Formula; Space group; Case; Functional; Remark; Result
Ni; Fm3̄m, #225; free-standing (111) nanofilm (thickness 2.2 nm), 11 atomic layers thick, [12̄1] transport direction, T = 300 K; RPBE on rescaled PBEsol geometries; not checked against measurements; "width-normalised Sharvin conductance G_Sh/W 42.3 G₀/nm; ballistic conductance per unit cross-sectional area 1.45 ×10¹⁵ S/m²; ballistic conductance per area normalized to the bulk value 0.838; CRTA conductivity divided by the bulk value at identical τ 0.838; majority-spin fraction of the ballistic conductance 32 %"
Au; Fm3̄m, #225; free-standing (111) nanofilm (thickness 0.71 nm), 3-atomic-layer slab, ordered F adsorption on the top side at a coverage of 6.8 × 10¹⁴ atoms/cm², conduction along [12̄1] at 300 K; r2SCAN; not checked against measurements; "width-normalised Sharvin conductance G_Sh/W 6.68 G₀/nm; ballistic conductance per unit cross-sectional area 0.724 ×10¹⁵ S/m²; ballistic conductance per area normalized to the bulk value 0.836; CRTA conductivity divided by the bulk value at identical τ 0.705; ballistic conductance normalized to the clean-film value in the same crystallographic direction 0.805"